First-principles data

crystal & space group & method & remark & mixing energy relative to Ru₂CuAl₃ and Co₂CuAl₃ in the P4/mmm structure [meV/atom] \\
\hline
Al₃CuRuCo & I4/mmm, no. 139 & PBEsol & doubtful & 10.12 \\